one Au atom on free-standing single-layer h-BN with one missing B atom, under 6% biaxial tensile strain, as-landed position, N$_{sheet}$ = 71 with PBC by r2SCAN+rVV10 → absolute HOMO level on the vacuum scale, atom side -5.72 eV, ε$_{LUMO}$ relative to E$_{vac}$ on the atom's side -4.31 eV
CpH adsorbed on Si-terminated tetragonal MoSi2(112) by optB88-vdW//rev-vdW-DF2 (remark: the same calculation in rev-vdW-DF2 missed its lab check on binding energies) → harmonic Gibbs free energy of adsorption at 10 Pa and 200 °C -0.43 eV, harmonic Gibbs free energy of adsorption at 10 Pa and 300 °C -0.14 eV, harmonic Gibbs free energy of adsorption at 10 Pa and 400 °C 0.14 eV
purple plague (Fm$\bar{3}$m, #225), no deviation from stoichiometry by PBEsol + transition-state theory with r2SCAN vibrations (remark: the same calculation in r2SCAN missed its lab check on diffusion in compounds; a lower path may exist) → activation energy for net-transport (not tracer) diffusion of Au at 300 °C 2.62 eV, log10 D_Au (cm²/s) at 100 °C, net transport, not tracer -36.7, log10 D_Au (cm²/s) at 300 °C, net transport, not tracer -24.3, log10 D_Au (cm²/s) at 400 °C, net transport, not tracer -20.9
bilayer SnS$_2$ (antiparallel, AbC AcB stacking), +2% in-plane biaxial strain, sites labeled bottom to top, uppercase for anions and lowercase for cations by optB86b-vdW (remark: not checked against measurements) → calculated band gap E$_g$ 1.32 eV
a free-standing (100) film of 8 cation layers cut from α-PbO2-type (Pbcn) SnO2, indexed on a 4.7 × 5.7 × 5.2 Å cell, bare by r2SCAN+rVV10 (remark: not checked against measurements) → average surface M–O_2c bond length 1.98 Å, avg. Bader charge of surface O (CN = 2) -1.15 e, average surface M–O_3c bond length 2.06 Å, avg. Bader charge of surface O (CN = 3) -1.29 e
bare RuAl(110) surface, C atom (bonded to 3 H and C; C-C 1.52 Å) of intact adsorbed GaEt3, surface concentration Γ = 1.00 nm⁻² by PBEsol ΔSCF on r2SCAN+rVV10 geometries (remark: not checked against measurements; partly dissociated, with a bond stretched by over 18%; at best metastable, as a reacted form is lower) → C 1s XPS chemical shift from C bound to 3 H and one C in gas-phase Ga(C2H5)3, with the work function of the surface before adsorption added -1.13 eV
substitutional Mo at a site 3.6 Å below the Cu(100) surface by rev-vdW-DF2 (remark: this method missed its lab check on pure metals) → substitution energy of Mo for Cu relative to bulk Mo and bulk Cu 1.81 eV, ΔE$_{seg}$ (this site minus the equivalent site at 5.4 Å depth) 0.11 eV
gas-phase dissociation AsH2(OiPr)⁺ → AsH2 + OiPr⁺ (rearranged) by ωB97M-V//ωB97X-D3(BJ) (remark: not checked against measurements; the ion is at best metastable) → energy of dissociation at 0 K -0.51 eV
a 2-atom Ru cluster on Ge(100)-(2×1), with one H on each dimer atom, lowest form found, including any reaction with the surface by rev-vdW-DF2 (remark: the same calculation in r2SCAN+rVV10 missed its lab check; may include a change of the surface itself; it reacts with the surface, and a lower structure may well be missing) → E$_b$/n relative to isolated adatoms (positive = attractive) 0.27 eV, excess energy per atom relative to the bulk metal 1.92 eV, per-atom atomisation energy of the adsorbed cluster into gas-phase atoms, leaving the clean slab 5.24 eV
vitreous Zn$_2$SiO$_4$, reaction Si-O + HF → Si-F + H-O of one molecule with one Si-O bond, one scissile bond (1.64 Å, chosen for a low TS), attacked Si center bound to 4 O, leaving-group O to 1 Si and 2 Zn at 108° and 125° to the scissile bond by rev-vdW-DF2 on r2SCAN+rVV10 geometries (remark: barely checked against measurements; a learned potential made the glass; other bonds change too; probably about 0.2 eV too low, to judge by coupled cluster on molecules; the search is unsure in glasses with a metal; the molecule is no longer intact at the start; a higher saddle may lie on the way) → barrier height from the molecule's lowest-energy configuration adjacent to the bond 0.53 eV
V_O in a-Ga-Zn-O (Ga:Zn = 1:2), sample-averaged, E$_F$ = CBM, ½O$_2$ reference by HISS (remark: a learned potential made the glass; not checked against measurements) → E$_f$ + E$_m$ (lowest formation energy, long-range migration barrier), q = +2 5.68 eV
half-Heusler MgAuSn, r2SCAN lattice parameters and atomic positions by PBEsol + Boltzmann transport with a constant mean free path (remark: the same calculation in r2SCAN missed its lab check) → apparent carrier concentration from the magnitude of the mean Hall coefficient at 295 K 2.79 ×10²² cm⁻³, Hall mobility per nm of mean free path at 295 K 1.85 cm²/Vs
pristine Ru(0001), C atom (bonded to H, 2 C and Ru; one of 4 alike) of intact adsorbed tricarbonyl(1,3-cyclohexadiene)ruthenium, surface concentration Γ = 0.99 nm⁻² by r2SCAN+rVV10 (remark: at best metastable, as a reacted form is lower) → bond distance R(C–H) 1.09 Å, shortest C–C bond length 1.42 Å, longest C–C bond 1.51 Å, bond distance R(C–Ru) 2.25 Å, vertical distance above the highest heavy atom of the adsorbate-free surface 4.1 Å
near-interface oxygen vacancy in a-HfO$_2$/a-InGa$_3$Zn$_2$O$_8$, z = 0.9 Å into a-HfO$_2$ (z = 0 at interface 2), bonding neighbors: 2 Hf, 1 Zn by HISS (remark: one site in one model; a metastable level in HSE06; not converged with the cell's size; the same calculation in HSE06 missed its lab check) → (+1/0) charge transition level above the a-InGa$_3$Zn$_2$O$_8$ VBM 3.61 eV
amorphous InGaZnO4 of low density (5.53 g/cm³), O atom (bonded to 3 In and 1 Zn; 3.86 Å from the defect) at interstitial H (charge +1; as a hydroxyl; nearest metals Zn at 2.4 Å, Ga at 2.5 Å, Ga at 2.5 Å, In at 2.6 Å and In at 3.0 Å) by LAK on r2SCAN geometries (remark: such values missed their lab check; a learned potential made the glass) → C_Q(¹⁷O) -2.44 MHz
TiAl3 (I4/mmm), Zr on Ti's site, rich limits set by the pure elements or spontaneous vacancies, ignoring other compounds by optB86b-vdW on r2SCAN geometries (remark: not checked against measurements) → heat of solution of bulk zirconium at the Ti-rich limit -0.12 eV, heat of solution of bulk zirconium at the Al-rich limit -1.73 eV